Calculated properties

| compound | space group | functional | result |
|---|---|---|---|
| IF3 | Pnma | r2SCAN+rVV10 | I 5p orbital occupancy per atom 3.0; centre of gravity of the occupied I 5p states with respect to the top of the valence band -3.35 eV; F 2p orbital occupancy per atom 5.4; centre of gravity of the occupied F 2p states with respect to the top of the valence band -4.38 eV |
| ZnCo2 | No. 139 | r²SCAN | Co 3d orbital occupancy per atom 7.8; centroid of the occupied Co 3d PDOS (E_F = 0) -2.91 eV; Zn 3d orbital occupancy per atom 10; centroid of the occupied Zn 3d PDOS (E_F = 0) -7.59 eV |
| Sc5Mg2Fe2 | Cmce | r²SCAN | Sc 3d orbital occupancy per atom 1.9; centroid of the occupied Sc 3d PDOS (E_F = 0) -1.31 eV; Fe 3d orbital occupancy per atom 6.9; centroid of the occupied Fe 3d PDOS (E_F = 0) -2.28 eV |
| C28H28CoN2O12 | No. 2 | r2SCAN+rVV10 | N 2p orbital occupancy per atom 2.6; centre of gravity of the occupied N 2p states with respect to the top of the valence band -7.36 eV; H 1s orbital occupancy per atom 0.6; centre of gravity of the occupied H 1s states with respect to the top of the valence band -7.26 eV; Co 3d orbital occupancy per atom 7.2; centre of gravity of the occupied Co 3d states with respect to the top of the valence band -1.78 eV |
| BiHf2Sb | No. 99 | r²SCAN | Sb 5s orbital occupancy per atom 1.6; centroid of the occupied Sb 5s PDOS (E_F = 0) -9.25 eV; Sb 5p orbital occupancy per atom 3.5; centroid of the occupied Sb 5p PDOS (E_F = 0) -2.69 eV |
| FePd4CuGa2 | P4/mmm | r²SCAN | Fe 3d orbital occupancy per atom 6.5; centroid of the occupied Fe 3d PDOS (E_F = 0) -3.41 eV; Pd 4d orbital occupancy per atom 9.3; centroid of the occupied Pd 4d PDOS (E_F = 0) -3.59 eV; Cu 3d orbital occupancy per atom 9.8; centroid of the occupied Cu 3d PDOS (E_F = 0) -2.53 eV |
| C11H17N3O4S | P-1 | r2SCAN+rVV10 | N 2p orbital occupancy per atom 3.6; centre of gravity of the occupied N 2p states with respect to the top of the valence band -5.71 eV; S 3p orbital occupancy per atom 4.4; centre of gravity of the occupied S 3p states with respect to the top of the valence band -1.48 eV |
| PuRbBr3 | No. 62 | r2SCAN+U | Rb 4p orbital occupancy per atom 6.0; centre of gravity of the occupied Rb 4p states with respect to the top of the valence band -12.92 eV; Pu 6d orbital occupancy per atom 1.1; Pu 5f orbital occupancy per atom 6.0; centre of gravity of the occupied Pu 5f states with respect to the top of the valence band -0.46 eV; Br 4p orbital occupancy per atom 5.5 |
| AuNaKP | No. 11 | r2SCAN+rVV10 | K 3p orbital occupancy per atom 6.0; centre of gravity of the occupied K 3p states with respect to the top of the valence band -14.47 eV; Au 5d orbital occupancy per atom 9.7; centre of gravity of the occupied Au 5d states with respect to the top of the valence band -4.13 eV; P 3p orbital occupancy per atom 4.4; centre of gravity of the occupied P 3p states with respect to the top of the valence band -1.81 eV |
| AgSbTeO6 | P-31c | r²SCAN | Ag 4d orbital occupancy per atom 9.9; centre of gravity of the occupied Ag 4d states with respect to the top of the valence band -1.01 eV; Sb 5s orbital occupancy per atom 0.7; centre of gravity of the occupied Sb 5s states with respect to the top of the valence band -9.48 eV; Sb 5p orbital occupancy per atom 1.1; centre of gravity of the occupied Sb 5p states with respect to the top of the valence band -6.04 eV |
| NbBiO4 | No. 36 | r²SCAN | O 2p orbital occupancy per atom 4.9; centre of gravity of the occupied O 2p states with respect to the top of the valence band -2.51 eV |
| C14H2F10N2 | No. 14 | r2SCAN+rVV10 | F 2p orbital occupancy per atom 5.2; centre of gravity of the occupied F 2p states with respect to the top of the valence band -6.26 eV |
| Nb3Te2 | No. 11 | r²SCAN | Nb 4d orbital occupancy per atom 4.4; centroid of the occupied Nb 4d PDOS (E_F = 0) -2.41 eV; Te 5s orbital occupancy per atom 1.7; centroid of the occupied Te 5s PDOS (E_F = 0) -12.66 eV; Te 5p orbital occupancy per atom 4.1; centroid of the occupied Te 5p PDOS (E_F = 0) -4.49 eV |
| InLaO3 | No. 11 | r²SCAN | In 5p orbital occupancy per atom 0.7; centre of gravity of the occupied In 5p states with respect to the top of the valence band -2.47 eV; O 2p orbital occupancy per atom 4.9; centre of gravity of the occupied O 2p states with respect to the top of the valence band -1.47 eV |
| IrSrSi3 | No. 107 | r²SCAN | Ir 5d orbital occupancy per atom 8.2; centroid of the occupied Ir 5d PDOS (E_F = 0) -3.39 eV; Si 3p orbital occupancy per atom 2.9; centroid of the occupied Si 3p PDOS (E_F = 0) -3.60 eV |
| PdTe2Se4I2 | No. 2 | r2SCAN+rVV10 | Se 4p orbital occupancy per atom 4.1; centre of gravity of the occupied Se 4p states with respect to the top of the valence band -2.91 eV; I 5p orbital occupancy per atom 5.3; centre of gravity of the occupied I 5p states with respect to the top of the valence band -2.00 eV |